First-principles data

Task: estimate the DFT (r2SCAN) result for LiIn3 intermetallic [I4/mmm].
Answer: width of the hyperbolic range of photon energy 0.00 eV, lightness L* 94 and least plasma energy over polarisations 5.96 eV

Q: What does DFT (r2SCAN) give for LiCaAlN2 (lithium calcium aluminum nitride) [P21/c]?
A: The formation energy is -1.23 eV/atom.